Simulation summary

When ZrTiAs (I4/mmm) (at 10 GPa) is calculated with r2SCAN, the lattice constant a is 3.699 Å, the lattice constant c is 14.60 Å, the density is 7.117 g/cm³, the mean distance to the nearest neighbour is 2.658 Å, the shortest distance from As to its first shell of neighbours is 2.643 Å and the longest distance from As to its first shell of neighbours is 2.790 Å. Experimentally, ZrTiAs (La2Sb type, I4/mmm) at ambient pressure has a = 3.793, c = 14.802 Å.
We ran r2SCAN on 6H-SiC (P63mc) (+1% biaxial strain in the (11-20) plane) and found that its lattice constant a is 3.099 Å, its lattice constant c is 15.26 Å, its density is 3.168 g/cm³, its mean distance to the nearest neighbour is 1.891 Å, its shortest distance from Si to its first shell of neighbours is 1.890 Å and its longest distance from Si to its first shell of neighbours is 1.910 Å. In the lab, unstrained SiC (6H, P63mc) shows a = 3.081, c = 15.117 Å and a density of 3.21 g/cm³ (calculated from cell, X-ray).
We ran r2SCAN on hcp Ru (P63/mmc) (-1% uniaxial strain along [1-100]) and found that its lattice constant a is 2.683 Å, its lattice constant c is 4.278 Å, its density is 12.51 g/cm³, its mean distance to the nearest neighbour is 2.641 Å, its shortest distance from Ru to its first shell of neighbours is 2.641 Å and its longest distance from Ru to its first shell of neighbours is 2.708 Å. Experiment gives unstrained Ru (close-packed hexagonal, P63/mmc) a = 2.706, c = 4.282 Å. Experiment gives unstrained Ru (hcp, P63/mmc) a density of 12.36 g/cm³ (293 K, X-ray diffraction).
When orthorhombic niobium metal (#70) is calculated with r2SCAN, the lattice constant a is 2.739 Å, the lattice constant b is 5.415 Å, the lattice constant c is 9.886 Å, the density is 8.416 g/cm³ and the mean distance to the nearest neighbour is 2.739 Å. As measured, Nb (bcc, Im-3m) has a density of 8.58 g/cm³.